Computed values

[r2SCAN0] ScAl3N4 in #221: computed smallest valence-to-conduction band gap at the same k-point = 4.525 eV
[PBEsol+D3] NaSi2N3 in #36, uniaxial strain ε = -1.6% along [010]: computed smallest valence-to-conduction band gap at the same k-point = 4.391 eV
[DFT-PBEsol] MgCd2PAs in #156, uniaxial strain ε = +1.2% along [11-20] (remark: doubtful: the gap is so narrow that the bands may be crossed or inverted): computed smallest valence-to-conduction band gap at the same k-point = 0.179 eV
[DFT-PBE] ZrSSe in #156, uniaxial strain ε = +1.2% along [11-20]: computed smallest valence-to-conduction band gap at the same k-point = 1.123 eV